Calculated properties

Crystal	Case	Theory	Remark	Fermi level, counted upwards from the conduction band minimum, at which the ion takes two electrons and parts into a neutral O vacancy and a distant ion (charge +1) [eV]
F on O's site in amorphous In-Ga-Zn oxide (In:Ga:Zn = 1:1:4)	at an O site originally bonded to Zn at 1.97 Å, Zn at 1.97 Å, In at 2.08 Å, In at 2.48 Å	HSE06	a learned potential made the glass; not checked against measurements; one site in one model	0.46
F_O in amorphous In-Ga-Zn-O (In:Ga:Zn = 3:1:2)	nearest neighbors of the original O atom: Ga (1.85 Å), Zn (2.02 Å), Zn (2.05 Å), In (2.11 Å)	r2SCAN	a learned potential made the glass; not checked against measurements; one site in one model	0.71
F_O in amorphous In-Ga-Zn-O (In:Ga:Zn = 2:1:2)	site: O, original bonds: O–Ga 1.82 Å, O–Ga 1.85 Å, O–Zn 1.98 Å	DD-PBE0	a learned potential made the glass; not checked against measurements; one site in one model	0.47
F_O in amorphous In-Ga-Zn-O (In:Ga:Zn = 1:1:2)	original O-site coordination: 1 Ga + 3 Zn at 1.83, 1.95, 1.97 and 2.05 Å, respectively	DD-PBE0	a learned potential made the glass; not checked against measurements; one site in one model	-0.09
Cl_O defect in a-In-Ga-O (In/Ga = 1/5)	site-averaged value	HSE06 (relaxed in HSE06)	a learned potential made the glass; not checked against measurements; the sites that gave a value needn't be typical	0.44
F on O's site in amorphous In-Ga-Zn oxide (In:Ga:Zn = 5:1:6)	at an O site originally bonded to Zn at 2.02 Å, Zn at 2.03 Å, In at 2.17 Å, In at 2.19 Å	HSE06 (relaxed in HSE06)	a learned potential made the glass; not checked against measurements; one site in one model	0.85
F on O's site in amorphous InGaZnO4 of low density (5.53 g/cm³)	at an O site originally bonded to Zn at 1.82 Å, Ga at 1.90 Å, In at 2.21 Å, In at 2.49 Å	HSE06	a learned potential made the glass; not checked against measurements; one site in one model	0.27
F_O in amorphous In-Ga-Zn-O (In:Ga:Zn = 3:1:1)	on a fourfold-coordinated O site with In neighbors at 2.12, 2.24, 2.34 and 2.37 Å in the defect-free host	DD-PBE0	a learned potential made the glass; not checked against measurements; one site in one model; includes a lasting rearrangement of the glass	0.57